reaction SiCl3N(CH3)2* → SiCl2N(CH3)2* + Cl* on Si-terminated ZrSi2(021) (axes c < a < b) by RPBE//rev-vdW-DF2 (remark: not checked against measurements) => reaction energy relative to isolated adsorbed species, without coadsorbate interactions -1.00 eV
tetragonal (P42/nmc) ZrO2 with Pb on 9.38% of the cation sites and compensating vacancies on 4.69% of the O sites, stress-free, one quasi-random Zr29Pb3O61 cell by DFT (r2SCAN) (remark: not checked against measurements; the tetragonal cell is distorted, and is tetragonal only on average) => shortest pseudocubic lattice parameter 5.145 Å, intermediate edge length of the pseudocubic cell 5.147 Å, longest pseudocubic axis 5.219 Å
O on Se's site beside O on Se's site in the same plane in free-standing monolayer 2H-WSe2 by rev-vdW-DF2 (remark: a lower bound, as the guest's own compounds aren't counted; not checked against measurements) => ΔEf, neutral charge state, W-rich, O supplied by O₂ gas -5.10 eV, ΔEf, neutral charge state, Se-rich, O supplied by O₂ gas -3.62 eV
the Cu adatom on fcc Cu(100), in a larger cell of 175 sites, ideal cut by DFT (r2SCAN) (remark: not checked against measurements) => E_f (relative to bulk) 0.69 eV
SiH₄ bound to hydroxylated α-Al₂O₃(0001), areal density of bridging OH 15.3/nm², undissociated, 0.73 molecules/nm² by rev-vdW-DF2//r²SCAN+rVV10 (remark: not checked against measurements) => energy of adsorption, negative when adsorption is favorable -0.28 eV
amorphous InGaZnO4 of low density (4.75 g/cm³), Ga atom (bonded to 4 O; 3.64 Å from the defect) at an O vacancy (charge 0; the missing O was bonded to 1 In and 2 Ga; nearest metals In at 1.6 Å, Ga at 1.6 Å, Ga at 2.5 Å, Ga at 3.3 Å and Ga at 3.6 Å) by HSE06 on r²SCAN geometries (remark: such values missed their lab check; a learned potential made the glass; includes a lasting rearrangement of the glass) => ⁷¹Ga QCC (C_Q) -16.2 MHz
the gas-phase reaction Mo(NtBu)2(Me-amd)2 + NH3 → Mo(NtBu)2(NH2)(Me-amd) + HMe-amd, Me-amd: N,N'-dimethylacetamidinato by transition-state theory on ωB97M(2)//ωB97M-V (remark: not checked against measurements; the saddle lies below the separated products; the barrier from the reactants' complex may be much higher) => log10(k_obs/s⁻¹) under pseudo-first-order conditions, 100 Pa co-reactant, 200 °C -2.0, log10(k_obs/s⁻¹) under pseudo-first-order conditions, 100 Pa co-reactant, 300 °C -1.5, log10(k_obs/s⁻¹) under pseudo-first-order conditions, 100 Pa co-reactant, 400 °C -1.0
gaseous TaH, name: tantalum monohydride by CCSD(T)//ωB97X-D3(BJ) (remark: not checked against measurements) => vertical detachment energy of the anion 0.85 eV
cubic boron nitride (BN) (space group F4̄3m), Fe-for-B substitution, charge q = 0, 2S = 5, n_def = 1×10²⁰ cm⁻³, T = 300 K, BTE-RTA by r²SCAN + T-matrix and Boltzmann transport (remark: this method missed its lab check; leaves out scattering by the defect's spin or reorientation) => upper cutoff frequency for 50% of the cumulative phonon thermal conductivity 10 THz, phonon mean free path at 50% cumulative thermal conductivity 100 nm
amorphous Ga-Zn oxide (Ga:Zn = 1:1), Ga atom (neighbours O at 1.81, 1.85, 1.91 and 1.94 Å; nearest metal Ga at 2.87 Å; 3.19 Å from the defect) at interstitial H (charge 0; as H on metal; nearest metals Zn at 1.8 Å, Zn at 1.9 Å, Ga at 2.5 Å, Ga at 3.2 Å and Zn at 3.5 Å) by LAK on r²SCAN geometries (remark: a learned potential made the glass; the structure isn't a minimum in HSE06; this form is never the stable one in HSE06) => l = 0 component of the spin population in the atom's PAW augmentation sphere -0.002 electrons, p spin population ρp inside the atom's PAW sphere -0.002 electrons, d-projected spin population within the atomic PAW sphere 0.001 electrons
molybdenum disilicide (MoSi₂), crystal surface cut parallel to the (4 3 1̄) plane, C11b structure, unreconstructed, vicinal to (110), second lowest-energy edge termination in PBEsol at midway chemical potentials, whose least coordinated atom is Si with 5 neighbours, with 1 more Si atom per period than the crystal and its terraces would have by DFT (PBEsol) (remark: not checked against measurements) => work function Φ 4.57 eV
SiO2 on Si(001) (model 3), added F atom (bonded to 1 Si at 1.61 Å; 0.7 Å into the amorphous SiO2 from the interface) at a Si dangling bond (backed by three Si) with added F (charge 0; 0.1 Å into the Si from the interface) in a stack by r²SCAN ΔSCF on HSE06 geometries (remark: atoms' shifts narrowly missed their lab check; one small model of the interface) => F 1s core-electron binding energy (CEBE) from the Si VBM, anchored to one measured line 685.34 eV